Calculated properties

r2SCAN+rVV10 predicts that the reaction AsH3(g) → AsH2* + H* (dissociative adsorption; AsH2 goes to the Ga atom and H to the Sb atom) at two bonded surface atoms (bare Ga and bare Sb) on clean GaAs(110) (1.35 nm² cell) has an interatomic distance of the newly created As-Ga bond in the reaction product of 2.43 Å and an interatomic distance of the newly created H-Sb bond in the reaction product of 1.75 Å.
HSE06 predicts that O vacancy with added N near the amorphous ZrO$_{2}$/amorphous Al$_{2}$O$_{3}$ interface (in the amorphous Al$_{2}$O$_{3}$, 0.1 Å away from interface 1) (remark: one site in one model; the defect moves or rebonds away from this site; its depth differs with its charge) has a net spin magnetic moment in charge state +2 of 1 Bohr magnetons, a nearest-neighbor distance of the N atom, to O, charge state +2 of 1.390 Å, an IAO partial charge on N (charge state +2) of -0.32 e and a highest Hirshfeld atomic spin density, on N, q = +2 of 0.71 Bohr magnetons.
HSE06 predicts that the Sr$_{Hf}$-Ti$_{Hf}$ complex in monoclinic hafnia (charge -1, spin 1/2, about C1 symmetry, nucleus: O with 3 Hf at 2.05 to 2.12 Å, 2.68 Å from the atom with the most spin) (remark: this charge is never the stable one; the sign means little, as η is near 1) has a ¹⁷O quadrupole coupling constant of 0.69 MHz and a quadrupole asymmetry parameter of 0.99.
rev-vdW-DF2 gives the band of the O-H stretch of OH bonded to Si (one mode per cell) at the reacting site after the step O-SiMe3* + BCl3 → O-BCl2* + SiMe3Cl (earlier: SiMe3(NMe2) binds at O-H and loses NMe2 as HNMe2) on α-cristobalite SiO2(101) with 4.9 single silanols per nm² (1.6 nm² cell) (remark: the product may have lower forms) an average length of the bonds undergoing the stretching vibration of 0.973 Å.
PBEsol on r2SCAN geometries gives Fe migration by the vacancy mechanism in TaC (space group Fm-3m) (on Ta's site, paired with a vacancy of Ta) (remark: not checked against measurements) a binding energy of the solute–vacancy pair (positive values mean binding) of -0.05 eV.
harmonic transition-state theory on r2SCAN+rVV10//rev-vdW-DF2 predicts that the AlH(CH$_{3}$)$_{2}$* → AlH(CH$_{3}$)* + CH$_{3}$* step on a mixed Al/Ir-terminated IrAl(110) slab carrying 9.8 co-adsorbed F per nm² (periodic surface cell of 1.02 square nanometres) (remark: the same calculation in rev-vdW-DF2 missed its lab check on clean surfaces' barriers; the surface itself rearranges; the layer rearranges into a higher form than its reference, and a lower one may exist; an adsorbed state may be short-lived; the layer has a lower arrangement that the search missed; the saddle has no imaginary mode on a rigid slab; the search may have missed a lower arrangement of the layer; may include a further rebuilding of the surface) has a common logarithm of the rate constant of the back reaction in s⁻¹ per site, at 300 °C and unit coverages of 5.8.
ωB97M-V//r2SCAN+rVV10 predicts that the etch step *Ni + *OH + HF(g) → *Ni-F + H2O(g) (HF turning OH into H2O; once the site has reacted with 1 HF) on bare NiO(100) (1.38 nm² cell) (remark: not checked against measurements; no Hubbard U; other bonds change too) has a most favorable ΔE$_{r}$ among the sites examined, with reactants and products both at infinite separation of 0.12 eV.
LAK on r2SCAN geometries predicts that an H atom (of a hydroxyl; nearest O at 1.023 and 1.54 Å; its O has In at 2.24 Å (which has 5 O), In at 2.25 Å (6 O), In at 2.26 Å (5 O)) at an O vacancy holding two H (charge +2; as one H on metal and a hydroxyl; the missing O was bonded to 2 In and 2 Zn; nearest metals In at 1.9 Å, Zn at 2.1 Å, Zn at 2.2 Å, In at 2.6 Å and Zn at 3.7 Å) in amorphous indium gallium zinc oxide with an atomic ratio of In:Ga:Zn = 5:1:3 (remark: such values missed their lab check, which had only other elements; a learned potential made the glass) has a ²H NMR quadrupolar coupling parameter C_Q of 0.139 MHz and a η (EFG) of 0.04.
optB86b-vdW predicts that a bilayer of GaSe-type Ga2SeTe (Se-Ga-Ga-Te from the bottom) on SnSe2 midway between AbC AccA and AbC BaaB stacking (sites labeled bottom to top, uppercase for anions and lowercase for cations, strained to the same lattice parameter) (remark: not checked against measurements; rough, as the gap is nearly or fully closed; sensitive to the choice of valence shells) has an energy relative to AbC AccA stacking of 18.15 meV per unit cell and an interlayer spacing d (between the facing atomic planes) of 3.200 Å.
ωB97M-V//ωB97X-D3(BJ) gives the gas-phase silylation ScCl3 + Si2Cl6 → Sc(SiCl3)Cl2 + SiCl4 (remark: not checked against measurements) an enthalpy of activation at 298 K (singlet pathway, from separated reactants) of 64.6 kJ/mol.
r2SCAN+rVV10 gives the reaction Si-O + HBr → Si-Br + H-O of one molecule with one Si-O bond in amorphous phase of La$_{2}$Si$_{2}$O$_{7}$ (local geometry of one site selected for a low transition state: Si–O 1.66 Å, Si–O–Si 123°, 4 O nearest neighbours at the attacked Si, 2 Si at the leaving O) (remark: a learned potential made the glass; other bonds change too; the highest of 2 saddles; rough, as the saddle's unstable mode wasn't resolved) a transition-state ΔZPE with respect to the free molecule and the bare glass of 0.14 eV.
rev-vdW-DF2 predicts that loss of one H atom from adsorbed CH$_{3}$N(CH$_{2}$)CH$_{2}$CH$_{2}$N(CH$_{3}$)CH$_{3}$ to the surface, forming CH$_{3}$N(CH)CH$_{2}$CH$_{2}$N(CH$_{3}$)CH$_{3}$* and H*, on Al-terminated Ni$_{2}$Al$_{3}$(10$\bar{1}$1) (remark: the barrier may be too low, as DFT didn't follow the whole path) has a d$_{TS}$(C-H), breaking bond of 1.87 Å, a ν‡ (magnitude of the imaginary frequency, fixed slab) of 504 cm^-1, a Q$_{ads}$^TS (Bader, net) of -1.08 e and a ZPVE correction to the forward barrier height of -0.17 eV.
r2SCAN+rVV10 gives a single Bi adatom on clean tetragonal W$_{2}$N(001) (β-Mo$_{2}$N structure) (remark: this method missed its lab check on metal adatoms; the slab's magnetism may be an artefact; the surface is metastable, as it has a lower form) an adatom adsorption energy E$_{ads}$ (gas-phase atom as zero, negative if bound) of -4.582 eV.
r2SCAN+rVV10 gives a supported Ir_6 cluster on bare m-WO$_{3}$(001) (lowest total energy among the structures sampled, no cluster-surface reaction) (remark: this method missed its lab check) an E$_{form}$ per atom (vs. bulk metal) of 2.39 eV, a mean adsorption energy per atom relative to free atoms (positive = exothermic) of 5.19 eV, an energy to split into supported clusters of 4 and 2 atoms of 2.74 eV and an energy to split into supported clusters of 3 and 3 atoms of 3.82 eV.
DD-PBE0 on HSE06 geometries gives the N$_{O}$-N$_{O}$ complex in IGZO (InGaZnO$_{4}$) (space group P2/m, No. 10) (Ga and Zn ordered in rows, charge -1, spin 1/2, on the O site with 2 Ga and 2 Zn at a mean 2.03 Å and the O site with 2 Ga and 2 Zn at a mean 2.03 Å, about C1 symmetry, nucleus: In with 6 O at 2.15 to 2.22 Å, 3.23 Å from the atom with the most spin) a ¹¹⁵In nuclear quadrupole coupling constant of 153 MHz and a local spin population from Voronoi analysis of -0.001 electrons.
r2SCAN-D4//ωB97X-D3(BJ) gives the gas-phase dissociative ionization e⁻ + YPhCl2 → YPhCl⁺ + Cl + 2 e⁻ (remark: not checked against measurements) a thermodynamic threshold energy at 0 K of 11.09 eV.